Calculated properties

We ran r2SCAN with HSE06 band edges on substitutional cadmium on the germanium site in quartz-type GeO$_2$ (remark: the host's gap may be too narrow; the carriers probably lie mostly on the host's atoms) and found that its (2+/0) defect level above the top of the valence band is 1.93 eV and its (2+/0) defect level below the bottom of the conduction band is 3.56 eV.

We ran hybrid DFT (HSE06) on a platinum interstitial in corundum (Al$_2$O$_3$) (μ$_{tot}$(q = -1) = 1 μB, μ$_{tot}$(q = -2) = 0 μB, q = -1 in a metastable atomic configuration) (remark: one charge is never the lowest (negative U)) and found that its (1-/2-) defect level above the top of the valence band is 4.46 eV and its (1-/2-) defect level below the bottom of the conduction band is 3.65 eV.

When an Ti-atom interstitial in amorphous SiCN:H film material with hydrogen concentration of 39 at.% (most stable site in each amorphous cell, cell-averaged) is calculated with DD-PBE0 on r2SCAN geometries (remark: not checked against measurements; the glass is a bond-switching model), the (1+/0) defect level above the top of the valence band is 3.33 eV.

When the silicon-yttrium pair (Si$_\text{Hf}$–Y$_\text{Hf}$) in polar orthorhombic HfO$_2$ (Pca2$_1$, No. 29) (minimum-energy configuration at every charge state) is calculated with DD-r2SCAN (remark: the pair may not be bound; not checked against measurements), the (1-/3-) defect level above the top of the valence band is 5.77 eV, the dε(-1/-3)/dP, referenced to the VBM is 23 meV/GPa and the pressure derivative of the (-1/-3) level depth below the conduction-band minimum is -11 meV/GPa.

We ran HISS on the magnesium-fluorine pair (Mg$_\text{Zn}$–F$_\text{i}$) in InGaZnO$_4$ (indium gallium zinc oxide) (P2/m, No. 10) (no cation disorder, net spin moment 2 μB in charge state +1 and 1 μB in charge state 0, charge state 0 being a metastable configuration) (remark: the same atoms are lower as another defect; the spin is unsure; this method missed its lab check) and found that its (1+/0) defect level above the top of the valence band is 0.92 eV and its (1+/0) defect level below the bottom of the conduction band is 3.13 eV.

We ran DD-r2SCAN on the zinc-hydrogen pair (Zn$_\text{Al}$–H$_\text{i}$) in wurtzite AlN (P6$_3$mc, No. 186) (μ$_{tot}$(q = 0) = 0 μB, μ$_{tot}$(q = -1) = 1 μB, q = 0 in a metastable atomic configuration) (remark: one charge is never the lowest (negative U)) and found that its (0/1-) defect level above the top of the valence band is 5.71 eV and its (0/1-) defect level below the bottom of the conduction band is 0.93 eV.

We ran hybrid DFT (HSE06) on Si on Se's site in Ge4Se3S (P-1) (an ordered alloy, on the 2i site with 3 Ge neighbours at a mean 2.57 Å) and found that its (2+/0) defect level above the top of the valence band is 0.32 eV and its (2+/0) defect level below the bottom of the conduction band is 1.14 eV.

We ran G0W0@r2SCAN + r2SCAN relaxation energies on Bi on Al's site in Al8SbAs7 (F-43m) (an ordered alloy, on the 16e site with 4 As neighbours at a mean 2.48 Å) (remark: spin-orbit coupling matters here, and is left out; not converged with the cell's size; not checked against measurements) and found that its (1+/0) defect level above the top of the valence band is 0.82 eV.